DFT results

Task: estimate the PBEsol result for Pt6Zn8Al (space group R-3).
Answer: compression modulus 148 GPa